Cr on Ga's site in zinc-blende GaP in F-43m (charge -2, spin 5/2, about Td symmetry, nucleus: Cr with 4 P at 2.40 Å, part of the defect and with the most spin) was studied in HSE06 hybrid DFT (remark: transition-metal guests' couplings missed their lab check; the orbital term is left out, and may be large), where its principal ⁵³Cr hyperfine value (smallest in size) equals 15.0 MHz, its principal ⁵³Cr hyperfine value (middle in size) equals 15.0 MHz, its principal ⁵³Cr hyperfine value (largest in size) equals 15.0 MHz and its core-polarization part of the isotropic ⁵³Cr hyperfine coupling equals 43.4 MHz.